crystal, space group, method, magnetization M [μB/atom]
ZrTi2V, No. 123, r²SCAN, 0.0
CsNpBr6, No. 163, r²SCAN+U, 0.0